{"formula": "α-cristobalite SiO2(101) with 4.9 Q³ silanols per nm²", "case": "reaction O-H* + Ru(tmm)(CO)3 → O-Ru(CO)3(tmm·H)* (Ru(tmm)(CO)3 = tricarbonyl(trimethylenemethane)ruthenium) at a full inhibitor layer of (dimethylamino)trimethylsilane (bound by SiMe3(NMe2) + H* → SiC3H9* + C2H7N; 2.5 per nm²), lateral cell area 1.63 nm², under 10 Pa of gas", "xc": "transition-state theory on rev-vdW-DF2//r2SCAN+rVV10", "remark": "not checked against measurements; from a constrained structure, not a true saddle; the product can fall back, so it assumes a further step that takes 1 s; with estimated vibrations", "common logarithm of the net per-site reaction rate in s⁻¹ at 150 °C, competition from other reactions ignored": -29.4, "common logarithm of the net per-site reaction rate in s⁻¹ at 250 °C, competition from other reactions ignored": -26.5, "common logarithm of the net per-site reaction rate in s⁻¹ at 350 °C, competition from other reactions ignored": -24.5}
{"formula": "clean (111) surface of copper", "case": "reaction Ru(tmm)(CO)3 → Ru(tmm)(CO)2* + CO* (Ru(tmm)(CO)3 = tricarbonyl(trimethylenemethane)ruthenium) at a full inhibitor layer of HCOOH (bound by HCOOH → CHO2* + ½ H2; 6.7 per nm²), less one molecule per cell,, lateral cell area: 1.48 nm²", "xc": "r2SCAN+rVV10", "remark": "not checked against measurements; the inhibitors move aside, over an unknown barrier", "reaction energy with the products still adsorbed, referenced to the separated reactants [eV]": 0.02}
{"formula": "bare TiN(100) surface", "case": "reaction [C6H6N]* + InCp → C5H5* + [C6H6N]In (InCp = (cyclopentadienyl)indium) at a full inhibitor layer of aniline (bound by aniline → C6H6N* + ½ H2; 4.5 per nm²), lateral cell area 1.78 nm², under 10 Pa of gas", "xc": "transition-state theory on rev-vdW-DF2//r2SCAN+rVV10", "remark": "not checked against measurements; from a constrained structure, not a true saddle; its electronic state is in doubt; the final products' energy is unknown; with estimated vibrations", "common logarithm of the net per-site reaction rate in s⁻¹ at 150 °C, competition from other reactions ignored": -47.4, "common logarithm of the net per-site reaction rate in s⁻¹ at 250 °C, competition from other reactions ignored": -38.3, "common logarithm of the net per-site reaction rate in s⁻¹ at 350 °C, competition from other reactions ignored": -32.1}
{"formula": "β-Si3N4(0001) terminated with 6.0 Cl/nm² and 6.0 NH/nm²", "case": "reaction Cl* + HfCp(NMe2)3 → NMe2* + Hf(C5H5)Cl(NMe2)2 (HfCp(NMe2)3 = (cyclopentadienyl)tris(dimethylamido)hafnium), lateral cell area: 1.50 nm²", "xc": "ωB97M-V//r2SCAN+rVV10", "remark": "not checked against measurements", "reaction energy with the products still adsorbed, referenced to the separated reactants [eV]": -1.46, "ΔE, separated reactants → separated products [eV]": -0.92, "E_des of the gaseous product [eV]": 0.54}